DFT results

| Formula | Symmetry | System | Functional | Vibrational energy ħω of B in the fixed host (lowest of three modes) [meV] | Vibrational energy ħω of B in the fixed host (middle of three modes) [meV] | Vibrational energy ħω of B in the fixed host (highest of three modes) [meV] |
|---|---|---|---|---|---|---|
| TaN | P6̄2m | point defect Bᵢ, metastable kick-out configuration, B on an N site with that N pushed out, coordinated by 1 N, N relaxed off-lattice, 0.29 Å from nearest ideal N site | r2SCAN meta-GGA | 79 | 84 | 97 |